First-principles data

Within HSE06, a (010) slab of SnP4O12 (Pbcn) (SnP2O4-terminated, with 2 O beneath, from the bulk band edges) is found to have a valence band maximum below the vacuum level of 9.62 eV.

A (010) slab of ZrSi2-type hafnium disilicide (Si-terminated, with Hf beneath) was studied in r2SCAN, where its direction-averaged surface stress (tensile positive) equals 0.7 N/m.

A (001) slab of AgYBaSe3 (P21/m) (Se-terminated, with YSe beneath, from the bulk band edges) was studied in HSE06, where its CBM depth below vacuum equals 3.77 eV.

Within r2SCAN, WN (Pm-3m) is found to have a computed band gap Eg of 0.00 eV.

Within r2SCAN, a neutral Zr vacancy in Sr6ZrO8 (Fm-3m) (Zr-rich) is found to have a change in total magnetic moment of 0.0 μ_B.

A (103) slab of ZnCu2Sr2O2S2 (I4/mmm) (terminated by half a plane of ZnO, with Sr beneath) was studied in r2SCAN, where its computed band gap at the surface equals 1.12 eV.

A (20-1) slab of bismuth sulfate (Bi2(SO4)3) (C2/c) (O-terminated, with O and 2 O beneath) was studied in r2SCAN, where its surface energy per unit area equals 0.28 J/m^2.

A Cd substitutional on Zr in monoclinic zirconia was studied in DD-RSH-CAM, where its (0/2−) level relative to the valence band maximum equals 1.93 eV and its (0/2−) level's depth below the conduction band minimum equals 4.35 eV.

Within HSE06, the C-Cl pair (C_O–Cl_O) in beta-gallium oxide is found to have a metastable (4+/3+) level relative to the valence band maximum of 2.02 eV, a metastable (4+/3+) level's depth below the conduction band minimum of 2.16 eV, a metastable (3+/2+) level relative to the valence band maximum of 2.29 eV, a metastable (3+/2+) level's depth below the conduction band minimum of 1.89 eV, a metastable (2+/+) level relative to the valence band maximum of 1.64 eV and a metastable (2+/+) level's depth below the conduction band minimum of 2.54 eV.

The (10-1) surface of NiVO3 (P-1) (ending in O over 2 O) was studied in r2SCAN+U, where its occupied surface-state energy relative to the VBM equals 0.23 eV and its direction-averaged surface stress (tensile positive) equals 0.9 N/m.

Within DD-RSH-CAM, O vacancy in La2SiO5 (C2/c) (site 8f at 0.02 0.09 0.89) (remark: further charges may be stable) is found to have a (−/2−) level relative to the valence band maximum of 7.34 eV and a (−/2−) level's depth below the conduction band minimum of 0.57 eV.

A (10-14) slab of ErKTe2 (R-3m) (Te-terminated, with KEr beneath, from the bulk band edges) was studied in r2SCAN+rVV10 (remark: 4f levels left out), where its CBM depth below vacuum equals 3.10 eV.